Simulation summary

Calculations on the (100) PtZn3 surface (I4/mmm) (7.6 Å thick layer) with AM05 (remark: doubtful: it includes the strain energy of another functional's geometry) yield a surface energy of 1.92 J/m². Calculations on Ni2Sn2Sb (P21/m) with DFT-PBEsol yield a bulk modulus of 100 GPa. With DFT-HSE06, we obtain for the (100) BaZnTiSe4 surface (P4/nbm) (16.3 Å thick layer) a theoretical band gap of 2.65 eV. With DFT-HSE06, we obtain for the (100) Sr2SiO4 surface (P21/m) (10.4 Å thick layer) an ionization potential of 6.43 eV. With optB88-vdW, we obtain for the (110) Ti2MoNi surface (P4/mmm) (4.4 Å thick layer) (remark: doubtful: it includes the strain energy of another functional's geometry) a surface energy of 2.32 J/m². With DFT-PBEsol, we obtain for the (010) Ga2Si2O7 surface (P21/c) (14.1 Å thick layer) an electron affinity of 5.02 eV. Calculations on O substituting for F in elpasolite-type K2LiFeF6 (Fm-3m) (1 in 24) with r²SCAN-L (remark: doubtful: it includes the strain energy of another functional's geometry) yield a substitution energy of 2.42 eV. With DFT-HSE06, we obtain for the (11-20) Cs2PbF6 surface (P-3m1) (6.4 Å thick layer) a mean distance to the nearest neighbour of 2.247 Å, a distance between the film's outermost nuclei of 5.462 Å and a shortest distance between two atoms of 2.031 Å. With DFT-HSE06, we obtain for Al6B2N2As5P (P1) (remark: doubtful: it includes the strain energy of another functional's geometry) an energy of mixing from Al3BNP3 and Al3BNAs3 in the Cm structure of -8.276 meV/atom. With DFT-r2SCAN, we obtain for S substituting for N in SrTaNO2 (I4cm) (1 in 8) a lattice constant a of 5.608 Å, a lattice constant c of 8.558 Å, a mean distance from the doped site to its nearest neighbour of 2.463 Å and a change in volume per atom of 2.158 %. Calculations on a neutral Ba monovacancy in BaIr (P63/mmc) (32 atoms/cell) with DFT-PBEsol (remark: doubtful) yield a density of states within about 0.4 eV of the Fermi level of 0.639 states/eV per atom. With DFT-r2SCAN, we obtain for the (010) surface of Ca2Zn3Al (Cm) (4.5 Å film) a density of states within about 0.2 eV of the Fermi level of 0.619 states/eV per atom. Calculations on the (010) BaPd2Al5 surface (Immm) (7.3 Å thick layer) with DFT-r2SCAN yield a surface energy of 1.17 J/m². Calculations on the (001) Mg5ZnGa6 surface (Immm) (12.7 Å thick layer) with DFT (LDA) yield a theoretical band gap of 0.00 eV. Calculations on Hg on the In site (next to 5 In and 6 Pd) in PdIn (C2/m) (1/15 substitution) with DFT-HSE06 yield a substitution energy of 0.72 eV. Calculations on ZrTa2Fe3 (P4/mmm) with SevenNet-l3i5 (machine-learned potential) yield a lowest optical phonon at the zone centre (negative if imaginary) of 56.13 cm⁻¹.